Formula  Space group  Functional  Result
AlPtNi2  P4/mmm, tetragonal  r2SCAN meta-GGA  nearest neighbours (Ni–Ni) 2.57 Å; nearest neighbours (Pt–Al) 2.57 Å
C11H8Fe2O8S3  P-1, triclinic  r2SCAN+rVV10  nearest neighbours (H–C) 1.09 Å; nearest neighbours (C–O) 1.14 Å; nearest neighbours (C–S) 1.67 Å; nearest neighbours (Fe–C) 1.75 Å
OsNb2B2  P4/mnc, tetragonal  r2SCAN meta-GGA  nearest neighbours (B–B) 1.90 Å; nearest neighbours (Os–B) 2.38 Å; nearest neighbours (Nb–B) 2.41 Å
Tl4Sc3USe8  R-3m  r2SCAN+rVV10  nearest neighbours (Sc–Se) 2.74 Å; nearest neighbours (U–Se) 2.88 Å; nearest neighbours (Tl–Se) 3.19 Å
Mg2AgK3Cl9  C2/m, monoclinic  r2SCAN+rVV10  nearest neighbours (Ag–Cl) 2.40 Å; nearest neighbours (Mg–Cl) 2.44 Å; nearest neighbours (K–Cl) 3.08 Å
Pt2Ca2Sr3  C2/c, monoclinic  r2SCAN meta-GGA  nearest neighbours (Ca–Pt) 2.87 Å; nearest neighbours (Sr–Pt) 3.12 Å
Ga6NiSr  P4/mmm, tetragonal  r2SCAN meta-GGA  nearest neighbours (Ga–Ga) 2.48 Å; nearest neighbours (Ni–Ga) 2.49 Å; nearest neighbours (Sr–Ga) 3.26 Å
PS2F  Pnna, orthorhombic  r2SCAN+rVV10  nearest neighbours (P–F) 1.59 Å; nearest neighbours (P–S) 2.04 Å
Au6Y5La  Cmmm, orthorhombic  r2SCAN meta-GGA  nearest neighbours (Y–Au) 3.05 Å; nearest neighbours (La–Au) 3.20 Å
potassium manganese phosphate  P-1, triclinic  r2SCAN+U  nearest neighbours (P–O) 1.54 Å; nearest neighbours (Mn–O) 2.03 Å; nearest neighbours (K–O) 2.66 Å
Ca2SrBaSb2O  I4mm, tetragonal  r2SCAN+rVV10  nearest neighbours (Ca–O) 2.42 Å; nearest neighbours (Sr–O) 2.62 Å; nearest neighbours (Ba–O) 3.11 Å; nearest neighbours (Ca–Sb) 3.28 Å
TiCs2SeS2  Cmcm, orthorhombic  r2SCAN+rVV10  nearest neighbours (Ti–Se) 2.37 Å; nearest neighbours (Ti–S) 2.39 Å; nearest neighbours (Cs–S) 3.48 Å